Calculated properties

r²SCAN predicts that As4Mg (P2_1/c, monoclinic) has a ΔHf of -0.30 eV atom⁻¹. Experiment gives As4Mg (P41212) a formation enthalpy of -126 kJ/mol (298 K). r²SCAN gives SrAl(PO4)2 (P-3m1) a principal EFG component Vzz at the Sr site of -5.11 ×10²¹ V/m², a (Vxx − Vyy)/Vzz at the Sr site of 0.00, a size of the Sr NMR quadrupolar coupling CQ of 37.7 MHz, a Sr NQR frequency ν_NQR (highest line) of 6.28 MHz, a principal EFG component Vzz at the Al site of 0.08 ×10²¹ V/m² and a (Vxx − Vyy)/Vzz at the Al site of 0.00. r2SCAN+U gives Cs2F12RbV3 (P-1, triclinic) an elastic constant C24 of -6.2 GPa, an elastic constant C25 of -1.8 GPa, an elastic constant C26 of 11.2 GPa, an elastic constant C34 of -6.7 GPa, an elastic constant C35 of 9.8 GPa and an elastic constant C36 of 1.1 GPa. r²SCAN gives GaZrSe (P4/nmm) a shear modulus of elasticity of 47.2 GPa, a Young's modulus E of 123 GPa, a Poisson ratio (ν) of 0.31, a ρ_calc of 6.85 g/cm³, a K of 105 GPa and a universal anisotropy index (5G_V/GR + KV/KR − 6) of 3.5. r²SCAN predicts that Pb3UO6 (Pnma) has a conduction-band density-of-states effective mass of 6.0 m_e, a 300 K effective density of conduction-band states NC of 3.7e+20 cm^-3, an energy of the next conduction band above the lowest one of 0.00 eV, an effective hole mass of 2.0 m_e, a m*_DOS,h of 2.5 m_e and a Nv at 300 K of 1e+20 cm^-3. r2SCAN+rVV10 gives Pb4HgSe5 (I4/mmm) a N(EF) with SOC of 0.04 per eV per atom. r²SCAN predicts that AuCo2Sn4 (R-3m, rhombohedral) has a ΔHf of 0.01 eV atom⁻¹. r2SCAN+U+rVV10 predicts that Cl11RbV4 (Pmma, orthorhombic) has a mean Bader effective charge QB of Rb of 0.90 e, a mean Bader effective charge QB of V of 1.62 e and a mean Bader effective charge QB of Cl of -0.67 e. r2SCAN+U gives Ba2Cu2F7 (P-1, triclinic) a principal EFG component Vzz at the Ba site of 11.2 ×10²¹ V/m², a (Vxx − Vyy)/Vzz at the Ba site of 0.93, a size of the Ba NMR quadrupolar coupling CQ of 63.6 MHz, a Ba NQR frequency ν_NQR (highest line) of 36.1 MHz, a principal EFG component Vzz at the Cu site of -2.48 ×10²¹ V/m² and a (Vxx − Vyy)/Vzz at the Cu site of 0.52. r²SCAN gives Bi6ZrO12 (R-3) a principal EFG component Vzz at the Bi site of -16.5 ×10²¹ V/m², a (Vxx − Vyy)/Vzz at the Bi site of 0.76, a size of the Bi NMR quadrupolar coupling CQ of 168 MHz, a Bi NQR frequency ν_NQR (highest line) of 26.6 MHz, a principal EFG component Vzz at the Zr site of 3.36 ×10²¹ V/m² and a (Vxx − Vyy)/Vzz at the Zr site of 0.00. r²SCAN predicts that Cu6La2P3 (P-62m, hexagonal) has a resistivity–mean free path product along the worst axis of 22.8 ×10⁻¹⁶ Ω m². r²SCAN predicts that AlMn4Zr (F-43m, cubic) has a mean Bader effective charge QB of Zr of 1.30 e, a mean Bader effective charge QB of Mn of -0.41 e and a mean Bader effective charge QB of Al of 0.33 e. r²SCAN predicts that Au4GaMn (P-1, triclinic) has a N(EF) with SOC of 0.30 per eV per atom. r²SCAN predicts that Cu4Zr (I4/m, tetragonal) has an ωp of 3.92 eV, a Fermi velocity vF (rms) of 4.19 ×10⁵ m/s, a product of resistivity and mean free path of 15.2 ×10⁻¹⁶ Ω m², a lowest plasma frequency ωp of 3.54 eV, a maximum plasma frequency of 4.58 eV and a resistivity–mean free path product along the best axis of 11.3 ×10⁻¹⁶ Ω m². r²SCAN predicts that Ir2MgNb2 (P4/mbm, tetragonal) has an unscreened Drude plasma frequency ħω_p of 3.58 eV, a lowest principal unscreened plasma frequency of 3.38 eV, a lowest plasmon energy ħω_pl of 13.60 eV, an opaque-surface solar absorptance α_sol of 43 %, a visible transmittance T_vis at a film thickness of 10 nm of 18 % and a hyperbolic window width of 0.00 eV. HSE gives FeGeSe (P2_1/c, monoclinic) a computed band gap of 1.36 eV. r2SCAN+U predicts that Gd3MoO7 (P212121) has a hole mass along the b-axis of 2.3 m_e, a hole effective mass along c of 12 m_e and an a-axis hole mass mh,a of 23 m_e. r²SCAN predicts that Au2Ba3Si4 (C2/m, monoclinic) has a reflectance (λ = 450 nm) of 36 %, a reflectance (λ = 550 nm) of 33 %, a reflectance (λ = 633 nm) of 41 % and a reflectance (λ = 650 nm) of 42 %. r²SCAN predicts that CaTaRh (P4/nmm) has a mean Bader effective charge QB of Ca of 1.34 e, a mean Bader effective charge QB of Ta of 0.95 e and a mean Bader effective charge QB of Rh of -2.29 e. r2SCAN+rVV10 predicts that CaSe3Zr (Pnma, orthorhombic) has a conduction-band density-of-states effective mass of 0.68 m_e, a 300 K effective density of conduction-band states NC of 1.4e+19 cm^-3, an energy of the next conduction band above the lowest one of 0.07 eV, an effective hole mass of 0.66 m_e, a m*_DOS,h of 0.75 m_e and a Nv at 300 K of 1.6e+19 cm^-3. r²SCAN gives Ga3O7P (R3m, rhombohedral) an average Bader volume per Ga atom of 7.8 Å^3, an average Bader volume per P atom of 2.6 Å^3 and an average Bader volume per O atom of 13.6 Å^3. HSE predicts that O12Ru2Tm5 (C2/m, monoclinic) (remark: 4f levels left out) has a computed band gap of 2.35 eV. r²SCAN predicts that Cr3NPt (P-4m2, tetragonal) (remark: metallic, and in good metals electrons carry most of the heat) has a K/G of 1.76, a longitudinal sound velocity vL of 5.45 km/s, a sound velocity vT (shear mode) of 3.10 km/s, an average acoustic velocity of 3.44 km/s, a Debye temperature (ΘD) of 443 K and a κ_min of 1.2 W m-1 K-1. r²SCAN predicts that LuNiSi2 (Cmcm, orthorhombic) has an average interband dielectric loss factor ε″ over the 800–2500 nm band of 23. r²SCAN predicts that Ag4Si2Sn2Y3 (Immm, orthorhombic) has an average interband dielectric loss factor ε″ over the 800–2500 nm band of 21. r²SCAN predicts that BiCrS2 (R-3m) has an average interband dielectric loss factor ε″ over the 800–2500 nm band of 2.3. r²SCAN gives AlLa3 (Pmmn, orthorhombic) an Im ε_inter at ħω = 3 eV of 12 and an Im ε_inter at ħω = 5 eV of 5.1. r2SCAN + SOC predicts that Zn(NO3)2·2H2O (P2_1/c, monoclinic) has an Eg (r2SCAN+SOC) of 3.87 eV. r²SCAN gives Co3Ni7 (C2/m) a Co 3d orbital occupancy per atom of 7.7, a Co 3d-band center vs. EF (occupied states) of -3.05 eV, a Ni 3d orbital occupancy per atom of 8.8 and a Ni 3d-band center vs. EF (occupied states) of -2.47 eV. r²SCAN gives Sc2CuSe (Cmcm) a reflectance dip wavelength of 420 nm and a minimum reflectance of the dip of 28 %. r2SCAN+U predicts that BaO18V13 (P1, triclinic) has a mean Bader effective charge QB of Ba of 1.66 e, a mean Bader effective charge QB of V of 1.76 e and a mean Bader effective charge QB of O of -1.36 e. r²SCAN gives half-Heusler GeInLi a closest In–Ge contact distance of 2.74 Å and a closest Li–Ge contact distance of 2.74 Å.